Simulation summary

MS-PBEl predicts that monoclinic Pb4ZnSeTe4 (space group Cm, no. 8) (remark: doubtful: it includes the strain energy of another functional's geometry) has an energy of formation of -0.32 eV per atom.

r2SCAN predicts that monoclinic Sr2ZrSnO6 (space group C2/m, no. 12) has an energy of formation of -3.05 eV per atom.

vdW-DF-C09 predicts that trigonal PtSnMoTe6 (space group P3m1, no. 156) (remark: doubtful: it includes the strain energy of another functional's geometry) has an energy of formation of -0.07 eV per atom.

BEEF-vdW predicts that Sc5Mn4Pd (space group P4/mmm) (remark: doubtful: it includes the strain energy of another functional's geometry) has an energy of formation of -0.13 eV per atom.

PBEsol gives hexagonal SrAg3Al2 (space group P6/mmm, no. 191) an energy of formation of -0.26 eV per atom.

r2SCAN gives V4AuAlC2 (space group P-6m2) an energy of formation of -0.55 eV per atom.

HSE06 predicts that rhombohedral Sb2Te3 (antimony telluride) (space group R-3c, no. 167) (remark: doubtful: it includes the strain energy of another functional's geometry) has an energy of formation of -0.01 eV per atom. In the lab, Sb2Te3 (rhombohedral, R-3m) shows a formation enthalpy of -56.5 kJ/mol (298 K).

r2SCAN predicts that orthorhombic Pb3HgSe2Te2 (space group Amm2, no. 38) has an energy of formation of -0.45 eV per atom.

r2SCAN predicts that tetragonal TiCu2Ga5 (space group I4/mmm, no. 139) has an energy of formation of -0.18 eV per atom.

SevenNet-0 (machine-learned potential) predicts that orthorhombic PbBF5 (space group Pmn2_1, no. 31) has an energy of formation of -2.65 eV per atom.

HSE06 predicts that tetragonal NaSrHfNbO6 (space group P4/nmm, no. 129) has an energy of formation of -3.06 eV per atom.

HSE06 predicts that tetragonal TiTaNiSi5 (space group P4/mmm, no. 123) has an energy of formation of -0.13 eV per atom.

PBEsol predicts that monoclinic Y2Mn2Ga2C (space group C2/m, no. 12) has an energy of formation of -0.48 eV per atom.

MS1 predicts that tetragonal TaFeNi2 (space group P4/mmm, no. 123) (remark: doubtful: it includes the strain energy of another functional's geometry) has an energy of formation of -0.22 eV per atom.

r2SCAN-L predicts that tetragonal CrAu6In (space group P4/mmm, no. 123) (ferromagnetic) (remark: doubtful: it includes the strain energy of another functional's geometry) has an energy of formation of -0.03 eV per atom.

HSE06 gives orthorhombic AgZnGa2 (space group Cmcm, no. 63) an energy of formation of 0.07 eV per atom.

RPA@PBEsol gives cubic NbMoRuCu (space group F-43m, no. 216) (remark: doubtful: it includes the strain energy of another functional's geometry) an energy of formation of 0.19 eV per atom.

HSE06 gives hexagonal Sc2S (space group P6_3mc, no. 186) (remark: doubtful: it includes the strain energy of another functional's geometry) an energy of formation of -1.34 eV per atom.

PBEsol predicts that trigonal Fe2Co3Zn (space group P-3m1, no. 164) has an energy of formation of -0.05 eV per atom.

LDA predicts that CaGaSbS (space group R3m) (remark: doubtful: it includes the strain energy of another functional's geometry) has an energy of formation of -0.93 eV per atom.

TM gives hexagonal FeCoCd (space group P6_3/mmc, no. 194) (remark: doubtful: it includes the strain energy of another functional's geometry) an energy of formation of 0.44 eV per atom.

r2SCAN gives Hf4Ge3Sn (space group Cmm2) an energy of formation of -0.34 eV per atom.

r2SCAN gives monoclinic HfSi6C3Ge4 (space group Cm, no. 8) (remark: doubtful: it includes the strain energy of another functional's geometry) an energy of formation of 0.10 eV per atom.

PBEsol predicts that trigonal W2Nb2CN (space group P3m1, no. 156) has an energy of formation of -0.41 eV per atom.